Simulation summary

Formula, Symmetry, System, Functional, Surface energy γ [J m⁻²]
LiSbTe2, R-3m, "(11-20)-oriented surface, 4.3 Å thick film", PBEsol, 0.26